DFT results

HSE06 on r2SCAN geometries run on amorphous InGaZnO4 with a low mass density of 5.53 g cm⁻³, In atom (neighbours O at 2.05, 2.18, 2.20 and 2.31 Å; nearest metal Zn at 3.04 Å; 1.93 Å from the defect) with the most spin in its sphere at an O vacancy with one H 2.4 Å away (charge 0; as H on metal; the missing O was bonded to 2 In and 1 Zn; the metals nearest to the vacant site are In at 1.9 Å, In at 2.3 Å, Zn at 2.4 Å, In at 3.2 Å and Zn at 3.3 Å) (remark: not checked against measurements; a learned potential made the glass; this method's Ga and In couplings were 30 to 70% too small in two measured radicals; the isotropic part lacks core polarization; this form is never the stable one in HSE06) finished: A_iso(¹¹⁵In) = 4894 MHz, weakest principal hyperfine coupling to the indium-115 nucleus = 4786 MHz, intermediate-magnitude principal value of the ¹¹⁵In hyperfine tensor = 4789 MHz, largest-magnitude principal value of the ¹¹⁵In hyperfine tensor = 5107 MHz
HSE06 run on SiO2 on Si(110), Si atom (bonded to 1 O at 1.64 Å and 3 Si at 2.34 to 2.38 Å; 3.2 Å from the defect's centre; 1.0 Å into the Si from the interface) at interstitial H (charge +1; 1.7 Å into the Si from the interface) in a stack (remark: one small model of the interface) finished: IAO-derived net atomic charge q(Si) in the ground state = 0.51 e
PBEsol run on F diffusion along the Σ3 (110) twist grain boundary in bcc W (remark: the same calculation in r2SCAN missed its lab check) finished: ΔE for moving the solute from its most stable bulk W site to the segregation site (negative = downhill) = -0.97 eV
PBEsol on HSE06 geometries run on rutile TiO2 [P42/mnm], point defect Cr_Ti, charge 0, spin 1, about C2 symmetry, nucleus: Ti with 6 O at 1.90 to 2.01 Å, 2.93 Å from the atom with the most spin, mean of 2 alike (remark: not checked against measurements) finished: quadrupole coupling constant eQV_zz/h for titanium-47 = -17.8 MHz
HSE06 run on α-quartz SiO2, nearest-neighbor Ga_Si–P_Si pair, charge +1, spin 1/2, about C1 symmetry, nucleus: O with 1 Si at 1.69 Å and 1 Ga at 1.92 Å, with the most spin (remark: HSE06, which gave the structure, may spread the hole too far) finished: isotropic ¹⁷O hyperfine constant A_iso = -50.0 MHz, uniaxial hyperfine constant b of the oxygen-17 nucleus (A∥ = a + 2b) = -124 MHz, CQ(¹⁷O) = -13.0 MHz, η = 0.66, ∫(ρ↑ − ρ↓) dV over the atom's Voronoi cell = 0.819 electrons, s contribution to the site's PAW-sphere spin magnetisation = 0.012 electrons
PBEsol ΔSCF on r2SCAN+rVV10 geometries run on bare In0.5Ga0.5As(110), O atom (bonded to C, and to Ga of the surface) of intact adsorbed acetic acid, coverage 0.69 per nm² (remark: its lab check passed, but had no case like this; the alloy is an ordered stand-in; less sure, as electrons probably drifted into a level that the hole pulls down) finished: O 1s BE (vs. E_vac of the adsorbate-free surface, one-point calibration to experiment) = 537.67 eV
r2SCAN with a full core hole run on amorphous indium zinc oxide with an atomic In:Zn ratio of 1:5, O atom (neighbours Zn at 2.07 Å (which has 4 O), In at 2.11 Å (4 O), In at 2.12 Å (4 O), Zn at 2.23 Å (4 O); 2.32 Å from the defect) at an O vacancy (charge +2; the missing O was bonded to 3 In and 1 Zn; nearest metals In at 2.3 Å, In at 2.4 Å, In at 2.7 Å, Zn at 2.8 Å and Zn at 3.2 Å), 1 eV broadening, energies calibrated against the measured ZnO peak (remark: not checked against measurements; a learned potential made the glass) finished: cross section at the 1st of 4 maxima in the O K-edge NEXAFS spectrum = 0.89 Mb, O K-edge XAS peak cross-section (peak 2 of 4) = 0.97 Mb, σ_abs at the 3rd of 4 O K-edge peaks = 0.43 Mb, peak absorption cross section σ_peak at the oxygen K edge (4th peak out of 4) = 0.40 Mb
HSE06 run on interstitial-type O defect near the boundary of non-crystalline HfO2 on non-crystalline In2O3, on the a-In2O3 side, 6.9 Å from interface 1, bonds: 2 O at charge +2, 4 In at charge -2 (remark: one site in one model; its depth differs with its charge) finished: spin-only total magnetic moment of the supercell, charge state +1 = 1 μ_B, nearest-neighbour distance of the O atom (O–O), q = +1 = 1.298 Å, q_IAO(O), charge state +1 = -0.12 e, Hirshfeld spin population of the most spin-polarized atom, O, charge state +1 = 0.60 μ_B
rev-vdW-DF2 run on the reaction Ni(CH3C(O)CHC(CH2)O)(acac)* → Ni(acac)* + CH3C(O)CHC(CH2)O* on Ni/Si-terminated NiSi(010) (axes b < a < c), acac: acetylacetonate (remark: this method puts whole depositions too far uphill) finished: reaction energy relative to isolated adsorbed species, without coadsorbate interactions = -0.90 eV
rev-vdW-DF2//r2SCAN+rVV10 run on initially unpassivated cubic TaN(100) with fluorine adsorbed to an areal density of 10.4 atoms/nm², removal of one surface atom as TaF(g), lateral cell area of 0.77 nm² (remark: not checked against measurements; an upper bound; r2SCAN+rVV10's magnetism here may be an artefact; the starting surface has a lower form) finished: removal energy at the easiest site found, with any ligands taken from the surface = 7.75 eV
r2SCAN+rVV10 run on fluorine-doped 2H-MoTe2 (P63/mmc) at a doping concentration of 1.6×10²¹ cm⁻³ (6.25% of Te sites), bulk layered crystal, periodic neutral dopants, undoped r2SCAN+rVV10 lattice, site symmetry 3m (remark: not checked against measurements; another form is close in energy, and other methods may prefer it) finished: basal-plane strain upon cell relaxation = -1.314 %, linear lattice strain per unit dopant concentration = -4.85 Å³, calculated energy gap change attributable purely to doping-induced lattice strain = 0.048 eV
r²SCAN run on tungstenite (WS2) [P63/mmc], nearest-neighbor V_S–V_W pair, 2H phase, at the experimental lattice parameters, q = -2 (remark: such values missed their lab check, which had only other elements; the ground state's spin is unsure) finished: ΔEB(S 2p) w.r.t. perfect bulk (initial-state approx., 1 atom, 3.9 Å from defect center) = -0.40 eV, initial-state chemical shift of the S 2p binding energy with respect to the defect-free host, averaged over 2 atoms located 4.0 Å from the center of the defect = -0.79 eV, initial-state chemical shift of the W 4f binding energy with respect to the defect-free host, averaged over 2 atoms located 4.0 Å from the center of the defect = -0.67 eV
r²SCAN run on amorphous indium gallium oxide with an atomic In:Ga ratio of 1:2, Ga atom (with a share of the trapped electrons; neighbours O at 1.84, 1.90 and 1.93 Å; nearest metal Ga at 2.64 Å; 1.62 Å from the defect) at an O vacancy (charge 0; the missing O was bonded to 1 In and 3 Ga; nearest metals Ga at 1.6 Å, Ga at 1.7 Å, Ga at 2.3 Å, In at 2.7 Å and Ga at 3.2 Å) (remark: not checked against measurements; a learned potential made the glass; with the core hole its sign may differ) finished: initial-state gallium 1s core-electron binding energy minus its mean value in the film without defects = -0.22 eV, Ga 1s binding energy shift in the initial-state approximation, relative to the same atom without the defect = -0.01 eV
r2SCAN+rVV10 run on paraguanajuatite (Bi2Se3), point defect In_Bi finished: nearest-neighbour In–Se distance, charge state 0 = 2.73 Å, Δr(In) from the lattice site, q = 0 = 0.08 Å
r²SCAN run on BeTe [F-43m], in shear on (111) along [1-10], other stresses relaxed (remark: on a coarse k-mesh that may miss the band edges) finished: bandgap at the r2SCAN peak stress = 0.49 eV
ωB97M-V/SMD//B3LYP-D4 run on intermediate in the aqueous oxidation of the Si-C bond of Si(OSiH3)2(OH)-CH3 (a cluster model of a low-k organosilicate) by HO2⁻, 3 further explicit waters, etchant at 1 mol/L, multistep oxidation; at this point: adduct finished: WBI(Si–C_leaving) = 0.76, intrinsic atomic orbital (IAO) charge on the Si center = 1.76 e, leaving-carbon IAO charge = -0.91 e
r²SCAN run on amorphous multicomponent oxide with In, Ga and Zn cations in a mole ratio of 1:1:2, O atom (bonded to 2 Ga and 1 Zn; 3.12 Å from the defect) at an O vacancy (charge +2; the missing O was bonded to 1 In and 2 Zn; nearest metals Zn at 2.0 Å, Zn at 2.4 Å, In at 2.7 Å, Ga at 3.1 Å and Ga at 3.5 Å) (remark: not checked against measurements; a learned potential made the glass; without the cell's charged background, about 0.2 eV higher per unit of positive charge; with the core hole its sign may differ) finished: initial-state oxygen 1s core-electron binding energy minus its mean value in the film without defects = 0.47 eV, O 1s binding energy shift in the initial-state approximation, relative to the same atom without the defect = 0.04 eV
r2SCAN+rVV10//rev-vdW-DF2 run on chlorine-assisted abstraction N2H4* + Cl* → NH2NH* + HCl* on Ir(111) precovered with 7.8 Cl per nm², simulation cell of 1.03 nm² in the surface plane (remark: not checked against measurements; the layer rearranges into a higher form than its reference, and a lower one may exist; the search may have missed a lower arrangement of the layer) finished: reaction energy relative to isolated adsorbed species, without coadsorbate interactions = 1.03 eV
PBEsol ΔSCF on r2SCAN geometries run on 4H-SiC [P63mc], Mg on Si's site next to Si on C's site, 4H polytype, charge 0, on the Si site with 4 C at 1.88 to 1.89 Å and the C site with 4 Si at 1.89 Å, atom: C with 3 Si at 1.82 to 1.88 Å and 1 Mg at 2.02 Å, 2.0 Å from the defect (remark: such values missed their lab check) finished: ΔEB(C 1s) relative to the same site in the perfect lattice = -0.92 eV, C 1s XPS chemical shift vs. the mean of all carbon sites in the defect-free crystal = -0.95 eV
PBEsol on r2SCAN geometries run on ZrN [Fm-3m], point defect Sc_Zr (remark: not checked against measurements) finished: solution energy of Sc relative to bulk Sc and bulk Zr = -0.50 eV
PBEsol on HSE06 geometries run on wurtzite AlN, point defect Os_Al, Q = 0, S = 1/2, point group ~Cs finished: total spin population on the Al atoms = 0.12 electrons, total spin population on the N atoms = 0.31 electrons, total spin population on the Os atoms = 0.57 electrons
BEEF-vdW on rev-vdW-DF2 geometries run on α-Al2O3 (surface orientation (0001), no adsorbates), ordered monolayer of the carboxylic acid C8H8O2 (R-COOH → RCOO* + H*, R = benzyl, H* on a surface anion), coverage 2.56 molecules nm⁻², 1 per surface cell (remark: not checked against measurements) finished: reaction energy per molecule relative to the uncoated surface and gas-phase molecules (negative = favorable) = -2.32 eV
r2SCAN+rVV10 run on glassy GeSe, reaction Ge-Se + CH3OH → Ge-OCH3 + H-Se of one molecule with one Ge-Se bond, at one 2.41 Å bond picked for a low transition state and for a low product, with the attacked Ge bonded to 1 Se and 3 Ge, and the leaving Se to 2 Ge at an angle of 113° to the bond (remark: barely checked against measurements; a learned potential made the glass; probably about 0.2 eV too low, to judge by coupled cluster on molecules; the attacked bond doesn't fully break) finished: ΔE‡ (relative to the separated gas molecule and glass) = 0.87 eV, activation barrier ΔE‡ referenced to the molecule's most stable precursor state at the bond = 1.64 eV
r²SCAN run on Ge substituted at the Zr position in non-crystalline Ni50Zr50, site average (remark: not checked against measurements; a learned potential made the glass; only 2 sites gave a value) finished: formation energy of the substitutional atom, bulk Ge and Zr references = -0.68 eV
HSE06 ΔSCF on r2SCAN+rVV10 geometries run on bare monoclinic HfO2(001), surface Hf atom (bonded to 6 O; 0.9 Å below the adsorbate-free surface's top heavy atom) beside intact adsorbed SiF4, coverage 0.95 per nm² (remark: its lab check passed, but had no case like this; the surface is metastable, as it has a lower form; at best metastable, as a reacted form is lower; a bond of the surface opens; less sure for a transition metal in a compound) finished: hafnium 4f7/2 core-electron binding energy shift (ΔCEBE) from the same level in the substrate = 0.14 eV
r²SCAN run on RuAl [Pm-3m], interstitial Br, most stable site, Br next to 2 Al and 4 Ru, host Al displaced off the lattice sites (remark: rough, from a coarse k-mesh) finished: relaxation volume = 28.3 Å³
HSE06 run on zinc-blende SiGe [F-43m], nearest-neighbor F_i–O_i pair, an ordered alloy, charge 0, spin 1/2, about Cs symmetry, nucleus: Ge with 4 Si at 2.40 Å, 3.83 Å from the atom with the most spin (remark: this charge is never the stable one; sensitive to the k-mesh; the isotropic part lacks core polarization) finished: ⁷³Ge isotropic HF parameter a = -13.8 MHz, b(⁷³Ge) (hyperfine tensor with A∥ = a + 2b) = -2.76 MHz
ωB97M-V//r2SCAN+rVV10 run on HfF4(100), reaction Hf(dmae)2* + F* + Hdmae(g) → Hf(dmae)3* + HF(g) (dmae = 2-dimethylaminoethoxide) at a top Hf atom (originally bonded to 6 F), lateral cell area of 1.52 nm² (remark: not checked against measurements; a state may be metastable) finished: reaction energy of the ligand's uptake = -0.02 eV
RPBE//rev-vdW-DF2 run on the reaction MoO2Br2* → MoOBr2* + O* on Mo(321) precovered with 5.4 Si per nm², 1.11 nm² cell finished: transition-state energy referenced to the vapour-phase reactant = -1.57 eV, transition-state destabilisation relative to the clean surface, both energies referenced to the gas (positive = less stable) = 2.62 eV
RPBE + harmonic transition-state theory on rescaled r2SCAN geometries and vibrations run on Ni2Al3 [P-3m1], Br hopping between interstitial positions, kick-out configuration with Br in place of Ni at the energy minimum, transport in the fastest direction, lying within the (001) plane (remark: not checked against measurements; the lowest interstitial has a host atom off its site, which may take a high barrier to reach; one saddle of the network is mostly a move of host atoms, with an assumed prefactor; most of the impurity would be trapped at vacancies, so a measured diffusivity would be lower; reaching this path from the most stable site may cost more) finished: log₁₀[D(100 °C)/(m² s⁻¹)] = -18.8, log₁₀[D(400 °C)/(m² s⁻¹)] = -13.7, log₁₀[D(800 °C)/(m² s⁻¹)] = -11.3, activation energy for diffusion from the Arrhenius slope at 400 °C = 0.86 eV, log10 of the diffusion pre-exponential factor D0 (m²/s) at 400 °C = -7.3
RPBE run on one Ti adatom at the A step of Os(0001), the step with a square microfacet (remark: the same calculation in r2SCAN+rVV10 missed its lab check on barriers) finished: migration barrier on the upper terrace, by hopping = 0.378 eV, energy barrier for hops parallel to the step, at its lower edge = 0.786 eV, barrier for adatom descent by rolling over the step edge, from the upper-edge site = 0.618 eV, ES barrier for descent by hopping, E_saddle(step) − E_saddle(terrace) = 0.516 eV, Eex for descent of the step (from the upper edge) = 0.931 eV, Ehrlich-Schwoebel (ES) barrier, exchange mechanism, as descent saddle minus terrace saddle = 0.830 eV
PBEsol run on supported cluster of 5 manganese atoms on bare β-Si3N4(0001), lowest-energy isomer identified, without surface reaction (remark: the same calculation in r2SCAN+rVV10 missed its lab check; the surface is metastable, as it has a lower form) finished: Eb/n relative to isolated adatoms (positive = attractive) = -0.54 eV, mean adsorption energy per atom relative to free atoms (positive = exothermic) = 4.24 eV, fragmentation energy into adsorbed clusters of 3 and 2 atoms = -0.64 eV